At the r2SCAN+U level, trigonal Sr3MnSb2O9 (P-3m1, #164) shows a maximum spin moment within an atomic sphere of 4.11 μ_B.

At the r2SCAN level, Ni4PtSe8 (C2/m) shows a maximum spin moment within an atomic sphere of 0.26 μ_B.

At the r2SCAN+U+rVV10 level, monoclinic MgNiI4 (P2/m, #10) shows a maximum spin moment within an atomic sphere of 1.55 μ_B.

At the r2SCAN level, orthorhombic SrFeHf2N4 (Cmcm, #63) shows a maximum spin moment within an atomic sphere of 2.73 μ_B.

At the r2SCAN+U level, orthorhombic KLiCoO3 (Cmcm, #63) shows a maximum spin moment within an atomic sphere of 2.09 μ_B.

At the r2SCAN level, trigonal Co2PdPt3 (P-3m1, #164) shows a maximum spin moment within an atomic sphere of 2.22 μ_B.

At the r2SCAN level, orthorhombic MgFeIn4 (Pmma, #51) shows a maximum spin moment within an atomic sphere of 2.44 μ_B.

At the r2SCAN level, tetragonal TiCu5Zn4 (P4/mmm, #123) shows a maximum spin moment within an atomic sphere of 0.64 μ_B.

According to r2SCAN, Zr6FeIn2 (P-62m) has a maximum spin moment within an atomic sphere of 1.60 μ_B.

According to r2SCAN+U, orthorhombic CrVO4 (Cmcm) has a maximum spin moment within an atomic sphere of 2.38 μ_B, an average spin splitting in the highest 1 eV of occupied states of 0.021 eV, an avg. spin splitting (CBM to CBM + 1 eV) of 0.039 eV and a relative energy of the lowest-lying non-altermagnetic spin structure (lowest altermagnet taken as zero) of 2.2 meV per magnetic atom. As measured, it has an ordered moment of 2.1 μB (CrVO4 type, for Cr, neutron diffraction).

At the r2SCAN+U level, tetragonal K2NaCrO4 (I-4, #82) shows a maximum spin moment within an atomic sphere of 0.77 μ_B.

At the r2SCAN+rVV10 level, K2PaPo3 (C2/m) shows a maximum spin moment within an atomic sphere of 1.12 μ_B.

At the r2SCAN level, monoclinic Na3La2US6 (C2/m, #12) shows a maximum spin moment within an atomic sphere of 2.54 μ_B.

At the r2SCAN+U level, CmV(PO4)2 (C2) shows a maximum spin moment within an atomic sphere of 6.50 μ_B.

According to r2SCAN+U, tetragonal Ni4GeVO8 (I-4m2, #119) has a maximum spin moment within an atomic sphere of 1.68 μ_B.

At the r2SCAN level, hexagonal U2Al3C4 (P63/mmc, #194) shows a maximum spin moment within an atomic sphere of 1.55 μ_B and a relative energy of the lowest-lying non-altermagnetic spin structure (lowest altermagnet taken as zero) of -46 meV per magnetic atom.

At the r2SCAN+U level, rhombohedral UCmO4 (R-3m, #166) shows a maximum spin moment within an atomic sphere of 6.45 μ_B.

According to r2SCAN, tetragonal La2MnPd9 (P4/mmm, #123) has a maximum spin moment within an atomic sphere of 4.28 μ_B.

According to r2SCAN, monoclinic HfZrFeSi2 (C2/m, #12) has a maximum spin moment within an atomic sphere of 1.76 μ_B.

At the r2SCAN level, tetragonal VFeRhPd (P4mm, #99) shows a maximum spin moment within an atomic sphere of 3.34 μ_B.

At the r2SCAN level, tetragonal Cu2FeGeSe4 (I-42m, #121) shows a maximum spin moment within an atomic sphere of 3.28 μ_B.

At the r2SCAN level, tetragonal Ti2RhAu (I4/mmm, #139) shows a maximum spin moment within an atomic sphere of 0.60 μ_B.

According to r2SCAN+U+rVV10, orthorhombic BaMnO2I (Cmcm, #63) has a maximum spin moment within an atomic sphere of 3.24 μ_B.

According to r2SCAN, Ti2CoRh (P4/mmm) has a maximum spin moment within an atomic sphere of 1.55 μ_B.

According to r2SCAN, hexagonal PuRhGa (P-62m, #189) has a maximum spin moment within an atomic sphere of 4.71 μ_B.

According to r2SCAN+U, triclinic SnVO(PO4) (P-1, #2) has a maximum spin moment within an atomic sphere of 1.53 μ_B.

According to r2SCAN, hexagonal Hf3Zr3VBi2 (P-62m, #189) has a maximum spin moment within an atomic sphere of 1.19 μ_B.

According to r2SCAN+U, RbLaCuO3 (C2/m) has a maximum spin moment within an atomic sphere of 0.53 μ_B.

According to r2SCAN, tetragonal CrPt6Ag (P4/mmm, #123) has a maximum spin moment within an atomic sphere of 2.92 μ_B.

According to r2SCAN, tetragonal Ba2NiTe2F2 (P-4m2, #115) has a maximum spin moment within an atomic sphere of 0.56 μ_B.

According to r2SCAN+U, monoclinic NaMnBO3 (C2/c, #15) has a maximum spin moment within an atomic sphere of 4.24 μ_B and a relative energy of the lowest-lying non-altermagnetic spin structure (lowest altermagnet taken as zero) of -4.2 meV per magnetic atom.

At the r2SCAN level, tetragonal MgHfCo2 (P4/mmm, #123) shows a maximum spin moment within an atomic sphere of 1.26 μ_B.